Computed values

Mn₂AsPS₆, 2D sheet; GGA-PBEsol; maximum local spin moment: 1.936 Bohr magnetons
Mg₃ZnO₄ (space group Pm3̄m); GGA-PBEsol; V/N: 9.5 Å3/atom